Calculated properties

[rev-vdW-DF2] AsH3 adsorbed on bare Cu(100), coverage 0.99 per nm², intact: minimum As-Cu distance between adsorbate As and surface Cu = 2.41 angstrom